Calculated properties

1. α-CdSO4: DFT (r2SCAN) cohesive energy 4.07 eV per atom
2. GdSi [Pnma, No. 62]: r²SCAN+rVV10 cohesive energy 5.42 eV per atom
3. orthorhombic AgNbO3 [Pbcm, No. 57]: DFT (r2SCAN) cohesive energy 5.63 eV per atom
4. Y5Pb3 [P63/mcm, No. 193]: r²SCAN+rVV10 cohesive energy 4.64 eV per atom
5. CeB4 [P4/mbm, No. 127]: r²SCAN+rVV10 cohesive energy 6.58 eV per atom
6. alamosite (PbSiO3): DFT (r2SCAN) cohesive energy 5.55 eV per atom
7. Cs2CdSn3Se8 [P212121]: r²SCAN+rVV10 cohesive energy 3.28 eV per atom
8. ottemannite Sn2S3, on the r2SCAN+rVV10 structure: diffusion Monte Carlo cohesive energy 3.64 eV per atom
9. C14 TaFe2: DFT (r2SCAN) cohesive energy 5.85 eV per atom
10. A15 Mo3Si [Pm-3n]: DFT (r2SCAN) cohesive energy 5.71 eV per atom
11. A15 Cr3Ir: DFT (r2SCAN) cohesive energy 4.42 eV per atom
12. ReCl3 [R-3m]: r²SCAN+rVV10 cohesive energy 3.90 eV per atom [experiment: cohesive energy = 3.65 eV per atom (heats of formation)]
13. gamma′-Fe4N: r²SCAN+rVV10 cohesive energy 4.98 eV per atom
14. fersmite (CaNb2O6): DFT (r2SCAN) cohesive energy 6.68 eV per atom
15. GdPd [Cmcm, No. 63]: DFT (r2SCAN) cohesive energy 4.91 eV per atom
16. Ir3Ge7-type Mo3Sb7: DFT (r2SCAN) cohesive energy 3.45 eV per atom
17. Ag7AsS6 [P213]: r²SCAN+rVV10 cohesive energy 3.26 eV per atom
18. K4Si23 [Pm-3n, No. 223]: DFT (r2SCAN) cohesive energy 4.13 eV per atom
19. K2ZnSn2Se6 [P4/ncc, No. 130]: DFT (r2SCAN) cohesive energy 3.13 eV per atom
20. matlockite-type SrClF [P4/nmm, No. 129]: DFT (r2SCAN) cohesive energy 4.91 eV per atom
21. Heusler Rh2MnGe: DFT (r2SCAN) cohesive energy 5.07 eV per atom
22. cubic RbBH4 [F-43m]: DFT (r2SCAN) cohesive energy 3.16 eV per atom
23. monoclinic TlGaSe2: DFT (r2SCAN) cohesive energy 3.19 eV per atom
24. Co3O4 [Fd-3m, No. 227]: DFT (r2SCAN) cohesive energy 4.98 eV per atom [experiment: cohesive energy = 3162 kJ/mol (298.15 K, atomisation enthalpy at 298 K)]